Calculated properties

r2SCAN on HSE06 geometries run on tetragonal rutile SnO2, V_Sn–H_i pair, charge -2, spin 1/2, about C1 symmetry, nucleus: Sn with 6 O at 1.95 to 2.09 Å, 4.74 Å from the atom with the most spin (remark: the isotropic part lacks core polarization) finished: isotropic ¹¹⁹Sn hyperfine coupling constant A_iso = 19.1 MHz, anisotropic ¹¹⁹Sn hyperfine coupling constant b (A∥ = a + 2b) = -1.52 MHz